Simulation summary

Q: What does r2SCAN+rVV10 give for C₂₅H₂₄AgN₈O₃P (space group P1, no. 1)?
A: The average QTAIM atomic volume of Ag is 22.6 Å3, the average QTAIM atomic volume of C is 11.0 Å3, the average QTAIM atomic volume of P is 11.6 Å3, the average QTAIM atomic volume of O is 16.1 Å3, the average QTAIM atomic volume of N is 13.6 Å3 and the average QTAIM atomic volume of H is 6.2 Å3.

Task: estimate the r²SCAN result for YSc$_2$AuO (space group P4/mmm).
Answer: avg. Im ε$_{inter}$ for λ from 800 to 2500 nm 22

Task: estimate the r²SCAN result for Ti$_2$Nb$_5$Mo$_4$ (space group C2/m).
Answer: imaginary part of the interband dielectric function at 3 eV 19 and imaginary part of the interband dielectric function at 5 eV 17

Task: estimate the r2SCAN+rVV10 result for Ca4AsBr5 (space group C2/m).
Answer: energy above the ground-state hull 2 meV per atom, E$_{coh}$ 4.05 eV/atom and crystallographic density D$_x$ 3.45 g cm⁻³

Q: What does r²SCAN give for Ca$_2$Ni$_4$ZnGe$_3$ (space group P$\bar{4}$m2)?
A: The ΔE$_f$ is -0.49 eV/atom.

Task: estimate the r²SCAN result for La$_2$MnIr$_4$P$_3$ (space group P$\bar{4}$m2).
Answer: d ln μ/d ln V of the magnetic moment μ 0.90 and bulk modulus 179 GPa

Task: estimate the r²SCAN result for Sc$_2$CoPt (space group P4/mmm).
Answer: μ_Sc -0.18 μB, μ_Co 1.42 μB and μ_Pt 0.05 μB

Q: What does r2SCAN+U shifted to the HSE06 gap give for LaMoO4 (space group Cmcm)?
A: The theoretical blueshift of the absorption onset from the bandgap is 0.32 eV, the direct optical absorption onset E$_{onset}$ at 10 μm⁻¹ is 3.49 eV, the α$_{direct}$ at λ = 589 nm is 0.52 per μm and the ideal solar cell efficiency η (thickness L = 0.5 μm, direct absorption) is 9.7 %.